crystal  space group  measured  theory  result
Cd3HgS3Te  Cm  -  r2SCAN  average electron effective mass 0.10 m₀
TiN  R3m  TiN (rock-salt (B1), Fm-3m): band gap = 0 eV (a metal, no gap)  HSE06  computed E_gap 0.0 eV